{"formula": "RbNiGa₄As₂", "sg": "R-3m", "xc": "r²SCAN", "formation energy [eV per atom]": -0.42}